Computed values

InPb<sub>4</sub>Te<sub>5</sub> (I4/mmm) by vdW-DF-cx (remark: doubtful: the k-mesh, or the interpolation on it, may be too coarse) → electronic density of states near the Fermi level (within about 0.2 eV) 0.167 states/eV per atom
Ti4Si3Ge (P2/m) by PBE → electronic density of states near the Fermi level (within about 0.2 eV) 0.518 states/eV per atom
MoReS3Se, sheet, +0.75% uniaxial strain along a shortest lattice vector by r2SCAN → electronic density of states near the Fermi level (within about 0.2 eV) 0.469 states/eV per atom
aluminium (Al) (Fm-3m) by PBE → electronic density of states near the Fermi level (within about 0.2 eV) 0.390 states/eV per atom, mean Fermi velocity ⟨v<sub>F</sub>⟩ 15.01 10⁵ m/s, Hill-averaged shear modulus G<sub>H</sub> 36.56 GPa, polycrystalline Young's modulus (Hill) 96.02 GPa, c<sub>11</sub> 128.6 GPa, c<sub>12</sub> 64.24 GPa; vs experimental value: shear modulus = 26 GPa (fcc), Young's modulus = 69 GPa (wire), C11 = 108 GPa (fcc), C12 = 62.2 GPa (cubic, single crystal)